Calculated properties

* La2NiN (space group Cmcm), element: Ni: r²SCAN, with a core hole average Ni 2p3/2 binding energy (core-hole method) 852.44 eV, span of 2p3/2 XPS binding energies over all nickel sites 0.00 eV
* La3Ni2B2N3 (space group I4/mmm): r²SCAN, with a core hole average Ni 2p3/2 binding energy (core-hole method) 852.99 eV, span of 2p3/2 XPS binding energies over all nickel sites 0.00 eV